CeNi3In6 (Pmmn) by r2SCAN => electrons per atom (filled shells, In 5s) 1.1, band centre from the Fermi level (filled shells, In 5s) -5.73 eV, electrons per atom (filled shells, In 5p) 2.1, band centre from the Fermi level (filled shells, In 5p) -3.26 eV
In2GaAlSe6 (C2/c) by r2SCAN+rVV10 => electrons per atom (filled shells, Al 3p) 1.6, electrons per atom (filled shells, Se 4p) 4.5, band centre from the valence band top (filled shells, Se 4p) -2.32 eV
Yb3TlN (Pm-3m) by r2SCAN => calculated band gap 0.00 eV
Ti6MnP2 (P-62m) by r2SCAN => plasma frequency 2.59 eV, rms Fermi velocity 2.73 ×10⁵ m/s, resistivity times mean free path 21.7 ×10⁻¹⁶ Ω m², lowest plasma frequency 1.87 eV, highest plasma frequency 3.62 eV, resistivity times mean free path along best axis 11.5 ×10⁻¹⁶ Ω m²